First-principles data

r2SCAN+rVV10 predicts that AgIn2GaTe3Se2 (space group P1) has a formation enthalpy of -0.46 eV/atom. r²SCAN predicts that the Mg-Ti-Ir compound Mg2TiIr2 (space group I4/mmm, no. 139) has a formation enthalpy of -0.71 eV/atom. r2SCAN+rVV10 predicts that the cesium lanthanum silver selenide CsLa2AgSe4 (space group Cmcm, no. 63) has a formation enthalpy of -1.83 eV/atom. r²SCAN gives the scandium indium sulfide ScInS2 (space group R-3m, no. 166) a formation enthalpy of -1.50 eV/atom.